Relaxed structures from a DFT study of Te on As's site at the As core of the Frank partial of vacancy type in GaAs (F-43m)

They can include metastable forms and reference structures, such as a clean host or a free molecule. Learned potentials proposed many of the starting structures, and made any amorphous part.

The host after the guest has left (308 As and 308 Ga atoms), relaxed in r2SCAN:
616
Lattice="21.3215 -21.2769 -1.8854 20.0624 21.2769 1.9412 0 0 16.0337" pbc="T T T"
As 23.972 -11.881 0.05
Ga 26.291 -11.046 0.028
As 26.292 -8.587 0.033
Ga 28.539 -7.619 0.007
As 33.068 -7.457 0.034
As 28.51 -5.209 0.022
As 14.817 -4.934 0.045
Ga 24.007 -4.545 0.04
As 7.92 -4.156 0.048
Ga 30.555 -3.884 0.034
Ga 3.363 -2.951 0.026
As 24.102 -2.109 0.038
Ga 29.543 -1.698 0.038
Ga 26.366 -1.222 0.021
As 3.514 -0.469 0.019
As 37.705 -0.357 0.048
As 19.107 -18.346 0.09
Ga 21.498 -17.586 0.092
As 21.587 -15.122 0.072
Ga 23.947 -14.347 0.058
Ga 16.95 -14.102 0.076
As 17.002 -11.635 0.07
Ga 19.351 -10.951 0.065
Ga 12.432 -10.374 0.06
As 19.378 -8.5 0.063
As 12.431 -7.911 0.057
Ga 21.702 -7.757 0.053
Ga 14.808 -7.372 0.052
Ga 7.873 -6.613 0.05
Ga 35.272 -6.264 0.052
As 21.706 -5.311 0.053
Ga 17.173 -4.325 0.059
As 35.278 -3.737 0.05
Ga 10.272 -3.503 0.106
Ga 37.637 -2.853 0.055
As 17.207 -1.901 0.059
Ga 19.534 -1.175 0.05
Ga 8.444 0.134 0.05
Ga 12.591 -0.654 0.219
Ga 14.968 2.114 0.22
As 12.628 1.739 0.831
As 10.332 -1.201 0.853
Ga 9.466 7.565 1.792
As 7.357 6.18 1.943
As 14.093 7.655 1.926
As 9.531 10.027 1.878
Ga 11.682 11.328 1.915
Ga 27.461 -14.295 2.039
As 27.474 -11.79 2.044
Ga 29.687 -10.63 2.019
As 29.76 -8.164 2.034
Ga 25.152 -7.771 2.039
Ga 31.891 -6.789 2.042
As 25.15 -5.318 2.041
Ga 27.408 -4.389 2.024
As 31.886 -4.276 2.04
As 4.493 -3.834 2.037
Ga 6.876 -3.137 2.036
Ga 34.052 -2.938 2.047
As 27.729 -1.958 2.027
Ga 22.986 -1.248 2.041
As 7.05 -0.628 2.035
As 34.061 -0.307 2.039
Ga 4.751 0.311 2.044
Ga 38.956 0.45 2.046
Ga 31.875 0.993 2.029
As 22.989 1.182 2.044
Ga 25.297 1.957 2.031
As 4.96 2.815 2.014
As 32.157 3.479 2.021
Ga 7.379 3.595 2.018
Ga 34.544 4.03 2.023
As 25.305 4.367 2.022
As 18.545 4.526 2.047
Ga 27.652 4.937 2.019
Ga 20.831 5.309 2.027
As 34.653 6.519 2.012
As 27.727 7.374 2.003
As 20.85 7.748 1.993
Ga 30.11 7.876 2.007
Ga 23.164 8.491 1.996
Ga 16.336 8.584 1.964
As 30.125 10.337 1.998
As 23.191 10.933 1.981
As 16.308 11.026 1.95
Ga 25.532 11.622 1.989
Ga 18.613 11.87 1.964
As 25.567 14.066 1.981
As 18.638 14.325 1.954
Ga 20.98 15.111 1.964
As 21.048 17.568 1.956
As 22.675 -18.409 2.106
Ga 17.939 -17.494 2.092
As 25.118 -15.149 2.072
As 18.065 -15.014 2.079
Ga 20.428 -14.282 2.076
As 20.482 -11.818 2.067
As 13.543 -11.324 2.059
Ga 22.819 -11.05 2.055
Ga 15.901 -10.711 2.07
As 22.842 -8.591 2.053
As 15.916 -8.258 2.067
As 8.971 -7.558 2.057
Ga 18.267 -7.62 2.065
Ga 11.343 -6.999 2.085
As 18.284 -5.181 2.065
As 11.351 -4.557 2.094
Ga 20.602 -4.453 2.057
Ga 13.74 -4.112 2.083
As 20.673 -2.015 2.051
As 13.79 -1.717 2.103
Ga 16.135 -1.091 2.104
As 16.267 1.311 2.099
Ga 18.525 2.095 2.067
Ga 13.992 5.26 2.131
As 11.569 4.747 2.535
As 12.744 1.508 3.364
As 10.85 6.88 3.665
Ga 12.897 8.276 3.909
As 12.891 10.71 3.926
As 15.148 14.249 3.944
As 17.502 17.599 3.948
As 19.974 20.878 3.939
Ga 26.275 -11.042 4.047
As 26.281 -8.581 4.049
Ga 28.512 -7.584 4.028
As 33.073 -7.471 4.044
As 28.494 -5.184 4.038
Ga 24.012 -4.546 4.046
Ga 30.552 -3.882 4.041
As 35.276 -3.738 4.049
Ga 3.344 -2.958 4.031
As 24.105 -2.111 4.045
Ga 29.541 -1.697 4.018
Ga 26.37 -1.227 4.041
As 3.455 -0.475 4.019
As 37.703 -0.355 4.047
Ga 1.136 0.395 4.008
As 30.533 0.501 4.038
Ga 35.357 0.512 4.033
As 26.401 1.155 4.043
Ga 15.033 2.109 4.027
As 8.551 2.592 4.041
As 35.617 3.044 4.03
Ga 3.751 3.649 3.997
As 28.737 4.125 4.042
As 21.919 4.456 4.039
Ga 31.128 4.483 4.037
Ga 24.225 5.2 4.042
Ga 17.431 5.347 4.048
As 31.212 6.944 4.016
Ga 33.579 7.489 4.014
As 24.274 7.63 4
As 17.439 7.78 3.988
Ga 26.615 8.287 3.988
Ga 19.734 8.59 3.998
As 26.643 10.719 3.986
As 19.748 11.036 3.975
Ga 29.019 11.266 4.003
Ga 15.13 11.771 3.953
Ga 22.074 11.803 3.983
As 22.117 14.256 3.973
Ga 24.469 14.978 3.985
Ga 17.466 15.131 3.955
Ga 19.874 18.401 3.955
As 19.101 -18.345 4.103
Ga 21.491 -17.584 4.107
As 21.58 -15.12 4.087
Ga 23.937 -14.343 4.076
Ga 16.949 -14.109 4.08
As 23.96 -11.877 4.065
As 17.003 -11.642 4.07
Ga 19.351 -10.953 4.07
Ga 12.448 -10.408 4.067
As 19.382 -8.502 4.065
As 12.463 -7.966 4.061
Ga 21.705 -7.759 4.057
Ga 14.822 -7.371 4.09
Ga 7.864 -6.617 4.055
Ga 35.273 -6.266 4.057
As 21.711 -5.312 4.056
As 14.848 -4.937 4.103
Ga 17.196 -4.33 4.085
As 7.905 -4.151 4.052
Ga 10.283 -3.64 4.15
Ga 37.634 -2.852 4.061
As 17.276 -1.911 4.091
Ga 19.579 -1.168 4.067
Ga 12.694 -0.788 4.109
Ga 8.229 0.076 4.111
As 19.567 1.264 4.096
Ga 21.864 2.021 4.052
As 15.172 4.504 4.09
Ga 11.02 3.084 4.241
As 10.345 -1.231 4.792
Ga 28.616 1.832 4.798
Ga 9.561 7.309 5.795
As 9.601 9.866 5.837
As 7.35 6.134 5.903
As 13.993 7.521 5.942
Ga 11.683 11.305 5.928
Ga 27.497 -14.319 6.048
As 27.489 -11.809 6.037
Ga 29.715 -10.673 5.958
As 29.772 -8.192 6.005
Ga 31.889 -6.786 6.04
Ga 27.404 -4.38 6.046
As 31.886 -4.269 6.047
As 4.472 -3.844 6.04
As 27.741 -1.952 6.045
As 34.126 -0.337 6.049
Ga 4.661 0.327 6.03
Ga 31.935 0.872 6.039
Ga 25.227 1.917 6.038
As 4.951 2.813 6.001
As 32.154 3.414 6.029
Ga 7.383 3.577 6.018
Ga 34.53 4.02 6.031
As 25.345 4.347 6.028
Ga 27.675 5.068 6.025
Ga 20.808 5.295 6.042
As 34.652 6.508 6.019
As 27.711 7.465 6.011
As 20.858 7.737 5.998
Ga 30.11 7.89 6.016
Ga 16.246 8.515 5.981
Ga 23.169 8.489 6.002
As 30.134 10.341 6.007
As 23.189 10.928 5.989
As 16.281 10.978 5.963
Ga 25.533 11.598 5.996
Ga 18.589 11.845 5.975
As 25.565 14.046 5.989
As 18.623 14.306 5.964
Ga 20.965 15.098 5.972
As 21.033 17.558 5.965
As 22.687 -18.408 6.113
Ga 17.935 -17.491 6.104
As 25.136 -15.15 6.074
As 18.059 -15.01 6.091
Ga 20.422 -14.279 6.089
As 20.476 -11.814 6.08
As 13.548 -11.34 6.075
Ga 22.812 -11.045 6.07
Ga 15.906 -10.737 6.079
As 22.837 -8.586 6.066
As 15.936 -8.294 6.075
Ga 25.145 -7.764 6.053
As 8.975 -7.564 6.059
Ga 18.278 -7.635 6.076
Ga 11.363 -7.083 6.073
As 25.146 -5.312 6.055
As 18.305 -5.202 6.078
As 11.406 -4.662 6.075
Ga 20.614 -4.464 6.066
Ga 13.738 -3.996 6.098
Ga 6.847 -3.161 6.061
Ga 34.069 -2.952 6.055
As 20.688 -2.03 6.069
As 13.835 -1.55 6.141
Ga 22.992 -1.259 6.056
Ga 16.188 -1.036 6.09
As 6.924 -0.638 6.077
Ga 38.939 0.451 6.06
As 22.95 1.169 6.051
As 16.052 1.369 6.136
Ga 18.384 2.106 6.081
As 18.509 4.534 6.071
Ga 13.89 5.068 6.074
As 12.105 3.425 6.374
Ga 28.615 1.833 7.272
As 10.372 -1.207 7.364
As 10.712 6.841 7.851
Ga 12.824 8.193 7.939
As 12.874 10.658 7.937
Ga 26.289 -11.046 8.046
As 26.29 -8.585 8.05
Ga 28.536 -7.618 8.023
As 28.507 -5.208 8.039
Ga 10.292 -3.627 7.998
Ga 3.344 -2.955 8.041
Ga 29.542 -1.698 8.05
Ga 26.367 -1.223 8.042
As 3.452 -0.471 8.04
Ga 8.309 0.155 7.996
Ga 1.135 0.396 8.023
As 30.532 0.5 8.038
As 26.401 1.157 8.034
As 35.615 3.045 8.04
Ga 3.771 3.649 8.005
As 28.735 4.127 8.012
As 21.925 4.452 8.04
Ga 31.126 4.481 8.018
Ga 24.228 5.197 8.014
As 31.212 6.939 8.017
Ga 33.58 7.48 8.023
As 24.271 7.626 8.011
As 17.447 7.779 7.982
Ga 26.611 8.283 8.031
Ga 19.74 8.586 7.991
As 26.64 10.714 8.01
As 19.749 11.033 7.98
Ga 29.014 11.26 8.009
Ga 15.107 11.753 7.958
Ga 22.072 11.799 7.988
As 15.138 14.24 7.953
As 22.111 14.251 7.979
Ga 24.462 14.968 7.985
Ga 17.458 15.125 7.964
As 17.493 17.596 7.956
Ga 19.865 18.401 7.964
As 19.957 20.878 7.957
As 19.107 -18.345 8.109
Ga 21.498 -17.585 8.113
As 21.586 -15.121 8.091
Ga 23.946 -14.346 8.08
Ga 16.949 -14.103 8.097
As 23.97 -11.88 8.068
As 17.003 -11.637 8.092
Ga 19.35 -10.951 8.086
Ga 12.441 -10.422 8.082
As 19.38 -8.501 8.086
As 12.462 -7.982 8.08
Ga 21.702 -7.756 8.074
As 33.068 -7.459 8.051
Ga 14.823 -7.39 8.067
Ga 7.87 -6.624 8.06
Ga 35.271 -6.265 8.069
As 21.708 -5.31 8.077
As 14.858 -4.962 8.063
Ga 24.009 -4.545 8.061
Ga 17.2 -4.332 8.076
As 7.917 -4.16 8.055
Ga 30.553 -3.885 8.052
As 35.276 -3.737 8.068
Ga 37.635 -2.852 8.074
As 24.104 -2.11 8.065
As 17.272 -1.914 8.087
Ga 19.577 -1.174 8.075
Ga 12.679 -0.616 8.145
As 37.703 -0.356 8.073
Ga 35.357 0.513 8.065
As 19.571 1.258 8.052
Ga 21.866 2.018 8.054
As 8.584 2.796 8.051
As 15.11 4.516 8.118
Ga 17.383 5.349 8.079
Ga 14.948 2.11 8.239
Ga 10.724 4.313 8.167
As 12.604 1.729 8.907
Ga 9.474 7.558 9.804
As 14.094 7.654 9.942
As 9.533 10.022 9.893
Ga 11.683 11.327 9.931
Ga 29.686 -10.628 10.031
As 29.759 -8.162 10.047
Ga 11.343 -7.012 10.05
As 11.354 -4.574 10.041
Ga 27.408 -4.39 10.044
As 4.492 -3.834 10.042
Ga 6.876 -3.141 10.046
As 27.729 -1.958 10.05
As 7.049 -0.63 10.023
Ga 4.752 0.314 10.013
Ga 31.874 0.993 10.047
Ga 25.296 1.954 10.047
As 4.963 2.815 10.023
As 32.156 3.477 10.039
Ga 7.386 3.591 10.04
Ga 34.543 4.03 10.044
As 25.301 4.363 10.038
Ga 27.648 4.932 10.035
Ga 20.826 5.306 10.041
As 7.362 6.176 9.955
As 34.653 6.517 10.036
As 27.724 7.365 10.019
As 20.846 7.745 10.009
Ga 30.105 7.869 10.022
Ga 23.16 8.487 10.011
Ga 16.337 8.582 9.98
As 30.126 10.324 10.013
As 23.187 10.929 9.997
As 16.307 11.024 9.967
Ga 25.528 11.616 10.002
Ga 18.611 11.867 9.98
As 25.565 14.059 9.992
As 18.634 14.321 9.971
Ga 20.973 15.107 9.98
As 21.035 17.564 9.972
As 22.687 -18.411 10.122
Ga 17.94 -17.494 10.112
As 25.124 -15.155 10.088
As 18.065 -15.014 10.099
Ga 20.428 -14.283 10.096
Ga 27.466 -14.298 10.053
As 20.482 -11.818 10.087
As 27.475 -11.792 10.058
As 13.544 -11.325 10.097
Ga 22.819 -11.05 10.075
Ga 15.9 -10.711 10.093
As 22.843 -8.591 10.073
As 15.917 -8.259 10.096
Ga 25.152 -7.771 10.058
As 8.969 -7.562 10.066
Ga 18.267 -7.62 10.089
Ga 31.889 -6.79 10.058
As 25.15 -5.319 10.061
As 18.285 -5.182 10.096
Ga 20.603 -4.454 10.081
As 31.885 -4.275 10.057
Ga 13.74 -4.115 10.062
Ga 34.052 -2.937 10.065
As 20.673 -2.016 10.09
As 13.781 -1.721 10.073
Ga 22.985 -1.249 10.07
Ga 16.127 -1.09 10.08
As 34.061 -0.307 10.059
Ga 38.955 0.451 10.074
As 22.988 1.179 10.061
As 16.262 1.31 10.111
Ga 18.523 2.094 10.076
As 18.539 4.524 10.059
Ga 13.993 5.259 10.143
As 11.576 4.738 10.563
As 10.313 -1.233 11.284
As 12.764 1.495 11.416
As 10.85 6.878 11.685
Ga 12.895 8.272 11.924
As 12.892 10.708 11.943
Ga 28.514 -7.585 12.045
Ga 10.261 -3.534 12.018
Ga 3.364 -2.953 12.047
Ga 29.54 -1.697 12.033
Ga 12.571 -0.838 12.032
As 3.52 -0.472 12.04
Ga 1.179 0.391 12.03
Ga 15.043 2.114 12.045
Ga 3.764 3.639 12.017
As 31.211 6.943 12.033
Ga 33.578 7.489 12.041
As 24.272 7.627 12.016
As 17.441 7.781 12.005
Ga 26.613 8.284 12.001
Ga 19.736 8.589 12.014
As 26.641 10.717 12
As 19.749 11.036 11.992
Ga 29.017 11.262 12.011
Ga 15.129 11.77 11.969
Ga 22.075 11.803 11.998
As 15.148 14.248 11.961
As 22.117 14.255 11.987
Ga 24.47 14.977 11.994
Ga 17.466 15.13 11.973
As 17.502 17.599 11.966
Ga 19.874 18.401 11.976
As 19.974 20.878 11.975
As 19.109 -18.345 12.119
Ga 21.501 -17.589 12.124
As 21.585 -15.124 12.103
Ga 23.943 -14.348 12.092
Ga 16.949 -14.107 12.1
As 23.964 -11.881 12.081
As 17.002 -11.64 12.093
Ga 19.351 -10.953 12.09
Ga 26.278 -11.045 12.062
Ga 12.438 -10.366 12.091
As 26.283 -8.583 12.065
As 19.38 -8.502 12.088
As 12.434 -7.906 12.086
Ga 21.705 -7.759 12.077
As 33.073 -7.47 12.06
Ga 14.807 -7.354 12.105
Ga 7.867 -6.612 12.067
Ga 35.273 -6.266 12.074
As 21.709 -5.314 12.079
As 28.496 -5.186 12.056
As 14.811 -4.915 12.121
Ga 24.012 -4.548 12.067
Ga 17.171 -4.322 12.102
As 7.902 -4.152 12.063
Ga 30.553 -3.881 12.06
As 35.278 -3.738 12.066
Ga 37.637 -2.852 12.08
As 24.103 -2.113 12.071
As 17.207 -1.899 12.116
Ga 19.534 -1.17 12.09
Ga 26.368 -1.229 12.063
As 37.704 -0.355 12.071
Ga 8.359 0.042 12.059
As 30.532 0.5 12.055
Ga 35.358 0.513 12.054
As 26.399 1.153 12.061
As 19.558 1.262 12.108
Ga 21.859 2.017 12.065
As 8.558 2.585 12.054
As 35.618 3.045 12.05
As 28.737 4.124 12.059
As 15.176 4.511 12.105
As 21.914 4.453 12.053
Ga 31.127 4.482 12.054
Ga 24.222 5.197 12.057
Ga 17.437 5.347 12.064
Ga 11.023 3.066 12.268
Ga 28.614 1.833 12.815
Ga 9.555 7.323 13.807
As 9.598 9.875 13.85
As 7.355 6.136 13.918
Ga 11.682 11.307 13.943
Ga 29.715 -10.671 13.975
As 29.774 -8.191 14.021
Ga 4.789 0.306 14.048
As 4.978 2.806 14.018
As 32.154 3.415 14.047
Ga 7.402 3.576 14.034
As 25.344 4.348 14.044
Ga 27.676 5.07 14.04
As 34.651 6.51 14.043
As 13.998 7.529 13.962
As 27.713 7.47 14.027
As 20.859 7.736 14.016
Ga 30.113 7.894 14.031
Ga 16.252 8.519 13.999
Ga 23.172 8.489 14.018
As 30.132 10.35 14.022
As 23.191 10.93 14.005
As 16.284 10.982 13.98
Ga 25.537 11.601 14.009
Ga 18.593 11.848 13.992
As 25.566 14.051 14
As 18.629 14.309 13.981
Ga 20.973 15.103 13.989
As 21.047 17.563 13.981
As 22.698 -18.41 14.129
Ga 17.938 -17.492 14.119
As 25.142 -15.157 14.09
As 18.062 -15.011 14.107
Ga 20.425 -14.281 14.103
Ga 27.5 -14.32 14.063
As 20.479 -11.816 14.095
As 27.491 -11.809 14.053
As 13.538 -11.313 14.093
Ga 22.815 -11.048 14.085
Ga 15.902 -10.726 14.096
As 22.84 -8.588 14.083
As 15.92 -8.279 14.093
Ga 25.149 -7.766 14.069
Ga 18.269 -7.63 14.092
As 8.97 -7.542 14.077
Ga 11.334 -6.94 14.087
Ga 31.89 -6.787 14.056
As 25.149 -5.315 14.072
As 18.283 -5.194 14.095
As 11.308 -4.473 14.085
Ga 20.601 -4.463 14.082
Ga 27.407 -4.381 14.063
As 31.887 -4.27 14.063
Ga 13.685 -3.969 14.112
As 4.497 -3.832 14.057
Ga 6.883 -3.15 14.082
Ga 34.07 -2.953 14.071
As 20.66 -2.028 14.085
As 27.744 -1.953 14.062
Ga 22.974 -1.259 14.071
Ga 16.053 -1.043 14.106
As 7.098 -0.644 14.093
As 34.123 -0.338 14.066
Ga 38.956 0.451 14.076
Ga 31.933 0.871 14.057
As 22.945 1.17 14.067
Ga 25.225 1.917 14.054
Ga 18.382 2.096 14.097
Ga 34.53 4.021 14.052
As 18.507 4.529 14.09
Ga 13.913 5.079 14.098
Ga 20.809 5.292 14.059
As 13.65 -1.512 14.15
As 16.043 1.37 14.151
As 12.097 3.475 14.404
Ga 28.614 1.834 15.289
As 10.699 6.862 15.865
Ga 1.177 0.392 16.033
As 26.4 1.159 16.05
Ga 3.783 3.639 16.019
As 28.736 4.131 16.028
Ga 31.128 4.483 16.034
Ga 24.232 5.2 16.031
As 31.211 6.945 16.034
Ga 33.577 7.495 16.04
As 24.275 7.633 16.029
As 17.453 7.784 16.001
Ga 12.823 8.195 15.957
Ga 26.618 8.292 16.048
Ga 19.746 8.591 16.009
As 12.872 10.661 15.954
As 26.646 10.728 16.027
As 19.754 11.038 15.998
Ga 29.025 11.275 16.026
Ga 15.108 11.755 15.975
Ga 22.079 11.806 16.006
As 15.14 14.242 15.969
As 22.121 14.258 15.996
Ga 24.475 14.98 16.003
Ga 17.461 15.127 15.98
As 17.502 17.598 15.972
Ga 19.878 18.401 15.981
As 19.984 20.878 15.973
As 30.53 0.502 16.056
Ga 35.359 0.512 16.078
As 19.566 1.258 16.072
Ga 21.864 2.016 16.072
As 8.597 2.809 16.076
As 35.618 3.044 16.056
As 15.124 4.525 16.143
As 21.926 4.453 16.058
Ga 17.396 5.353 16.1
Ga 10.695 4.349 16.187
